First-principles data

Formula, System, Method, Remark, Result
the 180° domain wall on (100) in polar orthorhombic (Pca21) ZrO2, "with the tetragonal pattern kept and the polar layers in register, strained across the polar axis by +3% along a and 0% along b", LDA on r²SCAN+rVV10 geometries, not checked against measurements, wall energy 236 mJ/m²; barrier for the whole wall to move one step (with oxygen staying in its cation tetrahedron) 103.2 mJ/m²
"180° polarization domain wall on the (010) plane of orthorhombic HfO2 (space group No. 29, Pca2_1)", "with the tetragonal pattern reversed and the polar layers in register, which is locally Pbca, strained across the polar axis by -3% along a and 0% along b", r²SCAN+rVV10, not checked against measurements, wall energy -59.7 mJ/m²; barrier for the whole wall to move one step (with oxygen staying in its cation tetrahedron) 471.9 mJ/m²; field that removes the barrier for the whole wall to move at 0 K (with oxygen staying in its cation tetrahedron) 33 MV/cm; change in polarization across the wall (with oxygen staying in its cation tetrahedron) 116.4 μC/cm²; expansion across the wall -2 pm
"180° polarization domain wall on the (010) plane of orthorhombic Hf0.5Zr0.5O2 (space group No. 29, Pca2_1)", "with the tetragonal pattern reversed and the polar layers shifted by half a cell, cations ordered in planes that alternate along c, at +1% biaxial strain across the polar axis", r²SCAN+rVV10, not checked against measurements; the cell's two walls differ, wall energy 337.5 mJ/m²; barrier for the whole wall to move one step (with oxygen staying in its cation tetrahedron) 254.4 mJ/m²; field that removes the barrier for the whole wall to move at 0 K (with oxygen staying in its cation tetrahedron) 47 MV/cm